Computed values

compound; space group; theory; result
Y3Pd2Au3; P-62m; r2SCAN; "interband ε2 (3 eV) 9.3; interband ε2 (5 eV) 6.5"
Pt2MnAl; P4/mmm; r2SCAN; computed band gap with spin-orbit coupling 0.00 eV
Tl2SrMgCl6; R-3; r²SCAN+rVV10; "mean Bader basin volume (Tl) 32.8 Å³; mean Bader basin volume (Sr) 18.3 Å³; mean Bader basin volume (Mg) 5.4 Å³; mean Bader basin volume (Cl) 31.9 Å³"
Sr3Y2Ge3O12; Ia-3d; HSE06; "computed least direct gap 5.05 eV; computed band gap with spin-orbit coupling 5.05 eV"